First-principles data

1. Cu6Zn3Sn3Se4S8 (space group Cm), Sb on Sn's site, site 2a at 0.0 0 0.51: r2SCAN with HSE06 band edges number of unpaired electrons (q = +1) 0.00, number of unpaired electrons (q = 0) 1
2. Mg4TiN4 (space group P-1), interstitial Mg (Mg_i): r2SCAN with HSE06 band edges (remark: further charges may be stable) number of unpaired electrons (q = +2) 0.00, number of unpaired electrons (q = +1) 1, number of unpaired electrons (q = 0) 0.00
3. CuGa2AsS2 (space group I-4m2), S vacancy (VS): r2SCAN with HSE06 band edges number of unpaired electrons (q = 0) 0.00, number of unpaired electrons (q = -1) 1, number of unpaired electrons (q = -2) 0.00
4. Sr2DyNbO6 (space group P2_1/c), F atom occupying an O lattice site (FO), site 4e at 0.18 0.02 0.27: r2SCAN with HSE06 band edges (remark: further charges may be stable) number of unpaired electrons (q = +1) 0.00, number of unpaired electrons (q = 0) 1
5. ternary skutterudite Ge3Ir2S3 (space group R-3), Ir vacancy (VIr), site 18f at 0.0 0.5 0.75: r2SCAN with HSE06 band edges (remark: further charges may be stable) number of unpaired electrons (q = 0) 1, number of unpaired electrons (q = -1) 0.00, number of unpaired electrons (q = -2) 1, number of unpaired electrons (q = -3) 0.00
6. Dy3CuGeSe7 (space group P6_3), N atom occupying a Se lattice site (NSe), site 6c at 0.09 0.57 0.75: r2SCAN with HSE06 band edges (remark: further charges may be stable) number of unpaired electrons (q = 0) 1, number of unpaired electrons (q = -1) 0.00
7. B2AsP (space group P-4m2), As-on-B antisite (AsB): r2SCAN with HSE06 band edges number of unpaired electrons (q = +2) 0.00, number of unpaired electrons (q = +1) 1, number of unpaired electrons (q = 0) 0.00
8. chalcopyrite BeSiAs2, As-on-Si antisite (AsSi): r2SCAN with HSE06 band edges number of unpaired electrons (q = +1) 0.00, number of unpaired electrons (q = 0) 1, number of unpaired electrons (q = -1) 0.00
9. GeAsS (space group Pnna), S vacancy (VS): r2SCAN+rVV10 with HSE06 band edges (remark: further charges may be stable) number of unpaired electrons (q = +2) 0.00, number of unpaired electrons (q = 0) 0.00, number of unpaired electrons (q = -1) 1, number of unpaired electrons (q = -2) 0.00
10. aluminum antimonide (AlSb), Eu atom occupying an Al lattice site (EuAl): r2SCAN+rVV10 with HSE06 band edges number of unpaired electrons (q = +1) 7, number of unpaired electrons (q = 0) 6, number of unpaired electrons (q = -1) 7
11. AgAlSiSe4 (space group I-4), vanadium atom occupying an Al lattice site: r2SCAN+rVV10 with HSE06 band edges number of unpaired electrons (q = +1) 1, number of unpaired electrons (q = 0) 2, number of unpaired electrons (q = -1) 3
12. Cu2CdSiSe3S (space group Cm), N atom occupying a S lattice site (NS): r2SCAN with HSE06 band edges number of unpaired electrons (q = 0) 1, number of unpaired electrons (q = -1) 0.00
13. LuAG (LuAG), Zr atom occupying a Lu lattice site (ZrLu): r2SCAN with HSE06 band edges number of unpaired electrons (q = +1) 0.00, number of unpaired electrons (q = 0) 1, number of unpaired electrons (q = -1) 0.00
14. Ba2SrSeO6 (space group Fm-3m), F atom occupying an O lattice site (FO): r2SCAN with HSE06 band edges number of unpaired electrons (q = +1) 0.00, number of unpaired electrons (q = 0) 1, number of unpaired electrons (q = -1) 0.00
15. magnesium boron nitride (Mg3BN3) (space group P4/mmm), B vacancy (VB): r2SCAN with HSE06 band edges (remark: further charges may be stable) number of unpaired electrons (q = +1) 0.00, number of unpaired electrons (q = -1) 0.00, number of unpaired electrons (q = -2) 1
16. MgCdTe2 (space group P3m1), Mg vacancy (VMg): r2SCAN+rVV10 with HSE06 band edges number of unpaired electrons (q = -1) 1, number of unpaired electrons (q = -2) 0.00
17. Na3SbO3 (space group I-43m), Ce atom occupying a Na lattice site (CeNa): r2SCAN with HSE06 band edges number of unpaired electrons (q = +3) 0.00, number of unpaired electrons (q = +2) 1, number of unpaired electrons (q = 0) 1, number of unpaired electrons (q = -1) 0.00, number of unpaired electrons (q = -2) 1
18. C-type scandium oxide, C interstitial defect (C_i): r2SCAN with HSE06 band edges (remark: further charges may be stable) number of unpaired electrons (q = +4) 0.00, number of unpaired electrons (q = +2) 0.00, number of unpaired electrons (q = +1) 1, number of unpaired electrons (q = 0) 0.00
19. Ag2SnGeS4 (space group Pmn21), Sb on Sn's site: r2SCAN with HSE06 band edges number of unpaired electrons (q = +1) 0.00, number of unpaired electrons (q = 0) 1, number of unpaired electrons (q = -1) 0.00
20. dysprosium oxide (Dy2O3) (space group Ia-3), Zn interstitial defect (Zn_i): r2SCAN with HSE06 band edges number of unpaired electrons (q = +2) 0.00, number of unpaired electrons (q = 0) 0.00, number of unpaired electrons (q = -1) 1, number of unpaired electrons (q = -2) 0.00
21. silver tetrachloroaurate (AgAuCl4) (space group C2/c), Cd atom occupying an Ag lattice site (CdAg): r2SCAN+rVV10 with HSE06 band edges (remark: further charges may be stable) number of unpaired electrons (q = +1) 0.00, number of unpaired electrons (q = 0) 1
22. magnesium telluromolybdate (MgMoTeO6) (space group P2_12_12), H interstitial defect (H_i): r2SCAN+rVV10 with HSE06 band edges number of unpaired electrons (q = +1) 0.00, number of unpaired electrons (q = 0) 1
23. Mg2Al4Si5O18 (space group Cccm), Be on Al's site, site 8k at 0.25 0.25 0.25: r2SCAN with HSE06 band edges (remark: further charges may be stable) number of unpaired electrons (q = 0) 1, number of unpaired electrons (q = -1) 0.00
24. CdZnTe2 (space group R3m), interstitial Cd (Cd_i): r2SCAN+rVV10 with HSE06 band edges (remark: further charges may be stable) number of unpaired electrons (q = +2) 0.00, number of unpaired electrons (q = +1) 1, number of unpaired electrons (q = 0) 0.00
25. stannite copper magnesium tin sulfide, N atom occupying a S lattice site (NS): r2SCAN with HSE06 band edges number of unpaired electrons (q = 0) 1, number of unpaired electrons (q = -1) 0.00
26. akimotoite (MgSiO3) (space group R-3), Mg vacancy: r2SCAN with HSE06 band edges number of unpaired electrons (q = -1) 1, number of unpaired electrons (q = -2) 0.00
27. lanthanum calcium oxyborate (Ca4LaO(BO3)3) (space group Cm), interstitial O (O_i): r2SCAN with HSE06 band edges number of unpaired electrons (q = +1) 1, number of unpaired electrons (q = 0) 0.00, number of unpaired electrons (q = -2) 0.00
28. Ag2Al2Se3S (space group C2), Al vacancy (VAl): r2SCAN with HSE06 band edges number of unpaired electrons (q = -3) 0.00
29. Mg2GeO4 (space group Imma), interstitial O: r2SCAN with HSE06 band edges number of unpaired electrons (q = +1) 1, number of unpaired electrons (q = 0) 0.00, number of unpaired electrons (q = -2) 0.00
30. double perovskite NaCa2IO6, interstitial O (O_i): r2SCAN with HSE06 band edges number of unpaired electrons (q = +2) 0.00, number of unpaired electrons (q = +1) 1, number of unpaired electrons (q = 0) 0.00, number of unpaired electrons (q = -1) 1, number of unpaired electrons (q = -2) 0.00
31. ScAl3C3 (space group P6_3/mmc), interstitial C (C_i): r2SCAN with HSE06 band edges number of unpaired electrons (q = +4) 0.00, number of unpaired electrons (q = +2) 0.00, number of unpaired electrons (q = +1) 1
32. Zr2Pt2GaSb (space group I-42d), Sb vacancy (VSb): r2SCAN with HSE06 band edges (remark: further charges may be stable) number of unpaired electrons (q = +1) 0.00, number of unpaired electrons (q = 0) 1, number of unpaired electrons (q = -3) 2